DFT results

Cs2TiSiS5 [P-1]; HSE06; computed band gap 2.17 eV
U3Si2B4 [Cmmm]; r2SCAN; computed band gap 0.00 eV
strontium fluoride (SrF2) [P4/nmm]; HSE06; computed band gap 8.73 eV
radium thorium oxide (Ra2ThO4) [P21/c]; HSE06; computed band gap 4.07 eV
rubidium magnesium phosphide (RbMgP) [P63/mmc]; HSE06; computed band gap 1.61 eV
TlPF6 [Pa-3]; DD-RSH-CAM with spin-orbit coupling; computed band gap 9.63 eV
InTeI [P21/c]; PBE; computed band gap 1.76 eV
lead tantalum oxide (PbTaO4) [Cc]; r2SCAN+rVV10; computed band gap 1.34 eV
ZrTeS [P3m1]; HSE06; computed band gap 0.33 eV
MgTi2TaN5 [Cm]; HSE06; computed band gap 2.27 eV
Y2SiS [R-3m]; r2SCAN+rVV10; computed band gap 0.00 eV
Mn8Ni6Si3 [Pm-3m]; r2SCAN; computed band gap 0.00 eV
strontium hafnium oxide (Sr2HfO4) [Cmce]; DD-r2SCANH with spin-orbit coupling; computed band gap 6.74 eV
cesium vanadium selenide (Cs3VSe4) [I-43m]; r2SCAN; computed band gap 1.69 eV
RbLiTeO4 [P21/m]; HSE06; computed band gap 3.79 eV
copper iron chromium sulfide (CuFe2CrS5) [P21/m]; r2SCAN; computed band gap 0.31 eV
Gd2NiSiI [P63mc]; r2SCAN+rVV10; computed band gap 0.00 eV
Hf-Co-Ni compound HfCoNi2 [P63/mmc]; r2SCAN; computed band gap 0.00 eV
Na2Sr2OTe2 [I4/mmm]; HSE06; computed band gap 2.74 eV
thorium manganese aluminum germanide (ThMn2AlGe) [I4mm]; PBE; computed band gap 0.00 eV
lutetium chromium fluoride (LuCrF5) [C2/c]; r2SCAN+U+rVV10; computed band gap 3.18 eV
Rb4NaYO4 [P21212]; r2SCAN; computed band gap 2.85 eV
scandium nickel silicide (ScNi3Si2) [P6/mmm]; PBE; computed band gap 0.00 eV
SbAsTe3 [R3m]; r2SCAN+D4; computed band gap 0.34 eV
La2ZnN2I2 [I-4m2]; r2SCANh; computed band gap 0.64 eV
barium iron copper arsenide (BaFeCu5As2) [Pmm2]; r2SCAN+rVV10; computed band gap 0.00 eV
cesium lutetium sulfide (CsLuS2) [R-3m]; r2SCANh; computed band gap 3.02 eV
hexagonal antiperovskite Ba3BiN; HSE06; computed band gap 1.41 eV
thallium barium bromide (TlBaBr3) [Pnma]; HSE06; computed band gap 4.76 eV
lithium strontium aluminum oxide (LiSr2AlO4) [Cmc21]; HSE06; computed band gap 4.75 eV
gadolinium tantalum vanadium carbide (GdTa2V2C5) [R-3m]; r2SCAN; computed band gap 0.00 eV
CrB-type SrSi; r2SCAN; computed band gap 0.00 eV